First-principles data

* WMoS$_{2}$Te$_{2}$ [P$\bar{6}$m2], biaxially strained by +3% in the (0001) plane: PBE+D3(BJ) (0001) out-of-plane strain -1.336 %
* hexagonal GeSb$_{4}$Te$_{7}$, biaxially strained by +3% in the (0001) plane: rev-vdW-DF2 (0001) out-of-plane strain -3.150 %